| Compound | Method | Remark | Result |
|---|---|---|---|
| O/Ru(1 ML)/Ag(111) (ε = -3%) | r2SCAN (VASP, four layers) | - | oxygen adsorption energy (θ = 1/4 ML) -3.89 eV; adsorbate-induced work function change at 1/4 ML -0.19 eV |
| Σ3(112) W GB with N inserted in cavity 1 | PET-MAD (a learned potential) | - | energy of segregation per defect -2.04 eV; grain-boundary energy γGB -1.92 J/m²; grain boundary excess volume 0.476 Å |
| (11-22) grain boundary in ruthenium doped interstitially with oxygen at position 2 | r2SCAN | - | energy of segregation per defect -0.19 eV; grain-boundary energy γGB 0.65 J/m²; grain boundary excess volume 0.462 Å; specific GB resistivity γ 0.795 fΩ m² |
| reaction in which AlCl inserts into the bond between H3Si and SnH3 | ωB97M-V (PySCF) | - | ΔE‡ for insertion 101.94 kJ mol⁻¹ |
| Rh Σ11(113) GB + N_i (site 1, 2× supercell) | HSE06 (our DFT code, on a learned potential's structure, mesh ang: 24) | - | energy of segregation per defect -0.28 eV |
| COF2 leaving F2(H3SiO)Si-OCF3 | ωB97M-V (PySCF) | - | activation barrier 1.349 eV |
| (21-30) GB in Ru | r2SCAN | - | grain-boundary energy γGB 1.87 J/m²; grain boundary excess volume 0.314 Å |
| Σ9(114) grain boundary in Cu with C at interstitial site 1 | r2SCAN | - | energy of segregation per defect -0.2 eV; grain-boundary energy γGB 0.61 J/m²; grain boundary excess volume 0.439 Å; specific GB resistivity γ 0.403 fΩ m² |
| oxygen on a monolayer of Rh on Ir(111), after 4.9 L of O2 at 450 K | BEEF-vdW (VASP, hop ceiling: 0.2) | - | differential adsorption energy ΔE_diff of the last O adatoms -1.34 eV; average adsorption energy per O atom -1.63 eV |
| chemisorbed O on 1 ML Ru/Pt(111) after dosing 30 L of O2 at 400 K | BEEF-vdW (VASP) | - | differential adsorption energy ΔE_diff of the last O adatoms -2.13 eV; average adsorption energy per O atom -2.52 eV |
| phosphorus migrating across the O–Si(IV)–O unit around site 79 in SiO2 glass (model A, 137° and 138° Si–O–Si bridges) | r2SCAN (CP2K, relaxed) | - | diffusion barrier 1.23 eV |
| 2-fold supercell of the (10-11) grain boundary in ruthenium with carbon replacing the host atom at the more open site | r2SCAN | - | grain boundary excess volume 0.570 Å; specific GB resistivity γ 0.741 fΩ m² |
| oxygen adsorbed on +2%-strained V(110) with a subsurface Nb layer | the mean of r2SCAN and BEEF-vdW | a layer is far from its own lattice | O adsorption energy (θ = 1/2 → 1 ML) -3.91 eV; swap energy of the two topmost layers of the oxygen-covered surface 0.096 eV/atom |
| O hopping along Si⁰-Si²⁺-O at a Si(001)/SiO2 interface, model B (entry 30: Si-Si 2.37 Å, Si-O-Si 143°) at +3.0% strain | HSE06 (CP2K, on a learned potential's structure) | - | energy change ΔE of the diffusion jump 5.62 eV |
| elementary arsenic diffusion step from O to O past Si⁴⁺ at the interface of SiO2 with (111)-oriented silicon (structural model A, site 8, Si-O-Si bridges of 131° and 117°) | HSE06 (VASP, on relaxed structures, arrangements: 3, hybrid on mesh: True) | - | ΔEf referenced to the same atom in the Si crystal 3.78 eV |
| Σ = 9 (221) CSL boundary in copper containing C interstitials at sites 1 and 3, O in place of the loosely packed host atom and S in place of the tightly packed one | r2SCAN (our DFT code, on a learned potential's structure, mesh ang: 32) | - | energy of segregation per defect -0.67 eV; grain-boundary energy γGB -1.37 J/m² |
| B substituting for Si in the film (site 1, 2 Ti and 4 Si neighbors) of the amorphous Ti0.50Si0.50/Si contact (wide sample 4) | r2SCAN (our DFT code, on VASP's structure) | - | E_seg (bulk → site) -1.08 eV; change in n-type Schottky barrier height 0.004 eV |
| Si hopping along Si¹⁺-Ge(for Si¹⁺)-O at a Si(111)/SiO2 interface, model A (entry 16: Si-Si 2.30 Å, Si-O-Si 135°) | HSE06 | - | ΔEf referenced to the same atom in the Si crystal 0.79 eV; energy change ΔE of the diffusion jump 0.400 eV; diffusion barrier 2.41 eV |
| O–Si⁴⁺–O hop of Na in a-SiO2 (model D, site 18, θ(Si–O–Si) = 116°, 148°) | r2SCAN (VASP, relaxed, arrangements: 3) | - | ΔEf referenced to the same atom in the Si crystal -2.07 eV |
| oxygen adsorbed on Zr(0001) after dosing 4.33 L O2 at 450 K | kinetic Monte Carlo on BEEF-vdW (VASP) | - | oxygen coverage 0.52 ML |
| wide sample 3 of the Si0.5Ge0.5/amorphous Ti0.50(Si,Ge)0.50 junction with Ge replaced by Se at site 7 of atomic plane 1 (neighbour shell of 3 Ti, 2 Ge and 1 Si) | r2SCAN (our DFT code, on VASP's structure) | - | E_seg (bulk → site) -2.06 eV; change in n-type Schottky barrier height -0.084 eV |
| Σ3(111) grain boundary in molybdenum with carbon segregated to interstitial site 1, in a 3-fold cell | r2SCAN | - | energy of segregation per defect -2.42 eV; grain-boundary energy γGB 1.31 J/m²; grain boundary excess volume 0.347 Å; specific GB resistivity γ 0.781 fΩ m² |
| molecular F2(HO)Si-OCF3 | CCSD(T) at the basis limit | - | Si–O BDE 6.017 eV; net energy change for the reaction with atomic F -1.176 eV; ΔE_rxn (with CF radical) -2.428 eV |
| a-Ti0.50Si0.50/Si (contact sample 17, dopant: Sb_Si, plane 3, site 1, NN: 4 Si) | r2SCAN (VASP, unrelaxed, k points: 4, spin orbit: False) | - | E_seg (bulk → site) -0.26 eV; change in n-type Schottky barrier height -0.490 eV |
| oxygen adsorbed on Rh(111) after dosing 30 L O2 at 200 K | kinetic Monte Carlo on r2SCAN (VASP) | - | oxygen coverage 0.39 ML |
| Ru (10-15) GB decorated with S on the dilated substitutional site | PET-MAD (a learned potential, grain ang: 18, relaxed ang: 13) | - | energy of segregation per defect -0.53 eV; grain-boundary energy γGB 1.39 J/m²; grain boundary excess volume 0.649 Å |
| carbon impurity neighbouring 1 Ti in a cavity of the amorphous Ti0.33(Si,Ge)0.67 overlayer at its junction with the Si0.5Ge0.5 substrate (site 2 of sample 4) | r2SCAN | - | ΔV on dopant incorporation -1.23 Å3; residual energy after dopant removal 0.00086 eV; absolute value of the volume change that persists after the dopant is removed 0.088 Å3 |
| P for Si in plane 1 (site 1, with 4 Si as neighbours) at a contact of amorphous Pt0.50Si0.50 on Si, sample 1 | HSE06 (VASP, unrelaxed) | - | E_seg (bulk → site) -0.73 eV; change in n-type Schottky barrier height -0.412 eV |
| a Σ5(210) grain boundary in Cu, second form, with C in hole 2 and O for its roomy atom | r2SCAN | - | energy of segregation per defect -0.81 eV; grain-boundary energy γGB 0.2 J/m²; grain boundary excess volume 0.898 Å; specific GB resistivity γ 0.513 fΩ m² |
| Σ13(510) molybdenum grain boundary containing one vacancy at the small-volume site per 2-fold cell | r2SCAN (our DFT code, on a learned potential's structure) | - | specific GB resistivity γ 0.815 fΩ m² |
| Σ = 9 (114) CSL boundary in cobalt (second configuration) doped interstitially with H at site 1 | r2SCAN | - | energy of segregation per defect -0.12 eV; grain-boundary energy γGB 1.09 J/m²; grain boundary excess volume 0.200 Å |
| reaction in which SiH2 inserts into the bond between H3Si and SiH3 | CCSD(T) (PySCF, basis: jul-cc-pV(5+d)Z) | - | singlet–triplet splitting of the attacking species 86.40 kJ mol⁻¹ |